First-principles data

PBEsol gives the (10-11) ilmenite-type NaNbO$_{3}$ surface (4.4 Å thick layer) a theoretical band gap E$_{g}$ of 3.88 eV. In the lab, bulk NaNbO3 (orthorhombic perovskite, Pbcm) shows a band gap of 3.45 eV.